1. Y2PtAg (Amm2, orthorhombic): HSEsol calculated band gap 0.00 eV